* an extra Au atom in amorphous Si3N4, charge -1, mean over cells' lowest sites: DFT-r2SCAN (remark: a learned potential made the glass; the guest binds to a flaw of the glass in some cells) Bader charge of Au -0.65 e, net spin moment 0.0 μB
* IrSi in Pnma, orthorhombic, Au$_{\mathrm{i}}$ diffusion, b is the shortest and c the longest lattice vector: DFT-r2SCAN Bader charge of Au (at the transition state) -1.37 e, magnetic moment of Au (at the transition state) 0 μB, relaxation volume (at the transition state) 24.0 Å³, shortest Au-Si distance (at the transition state) 2.30 Å, shortest Au-Ir distance (at the transition state) 2.62 Å